DFT results

r2SCAN+rVV10 predicts that Au/1T-ZrS2 monolayer with one upper-face S monovacancy (one Au atom, no substrate) (at the energy maximum along the penetration reaction coordinate) has a z coordinate relative to the sheet's mid-plane of -0.18 Å, a Bader charge of Au of -0.69 e, a shortest gold–zirconium distance of 2.56 Å, a shortest gold–sulfur distance of 2.61 Å and an energy cost of deforming the sheet of 1.33 eV.
rev-vdW-DF2 gives lone silver adatom on suspended monolayer 1H-TaS2 with one oxygen dopant replacing an S atom of the upper face (adatom binding site reached from the lower side) (remark: the same calculation in r2SCAN+rVV10 missed its lab check) a z coordinate relative to the sheet's mid-plane of -3.19 Å.
r2SCAN+rVV10 gives one F atom on free-standing monolayer 1H-MoS2 with O in place of one S of the upper face (where it lands from below) a height above the sheet's mid-plane of -3.24 Å, a Bader charge on F of -0.53 e, a magnetic moment in the PAW sphere of F of 0.26 μB, a minimum F(guest)–S(sheet) distance of 1.83 Å, a maximum atomic displacement in the sheet of 0.03 Å and a total magnetic moment μ_tot (spin contribution) of 1 μ_B.
rev-vdW-DF2 predicts that one Fe atom on free-standing monolayer 1H-NbS2 with one S vacancy in the upper face (where it lands from above) (remark: the same calculation in r2SCAN+rVV10 missed its lab check) has a z coordinate relative to the sheet's mid-plane of 1.81 Å.
r2SCAN+rVV10 gives one Au atom on free-standing monolayer 1H-MoSe2 with O in place of one Se of the upper face (where it lands from below) (remark: this method missed its lab check) a z coordinate relative to the sheet's mid-plane of -3.71 Å.
r2SCAN+rVV10 gives single Pb atom on freestanding monolayer 1H-WSe2 with a V_W defect (at the energy maximum along the penetration reaction coordinate) a z coordinate relative to the sheet's mid-plane of 1.72 Å, a Bader charge of Pb of 0.90 e, a Hirshfeld spin moment of Pb of 0.04 μ_B, a net spin magnetization of 2 μ_B, a shortest lead–selenium distance of 2.58 Å and an energy cost of deforming the sheet of 1.96 eV.
r2SCAN+rVV10 gives isolated Rh atom on free-standing monolayer h-BN with a 55-77 Stone-Wales defect (adatom binding site reached from the lower side) (remark: this method missed its lab check; the atom heals the defect) a z coordinate relative to the sheet's mid-plane of -2.14 Å.
rev-vdW-DF2 predicts that one Ir atom on free-standing monolayer 1H-TaS2 with one S vacancy in the upper face (where it lands from below) (remark: the same calculation in r2SCAN+rVV10 missed its lab check) has a z coordinate relative to the sheet's mid-plane of -1.75 Å.